Computed values

Crystal & Method & Remark & Segregation energy of the defect from the MoSi2 lattice interior (negative = trapped at the boundary) [eV] \\
\hline
diffusion of the pair of substitutional P and a vacancy on Si sites along the (114)[1-10] symmetric tilt grain boundary in C11b MoSi2 & PBEsol & not checked against measurements & -2.09 \\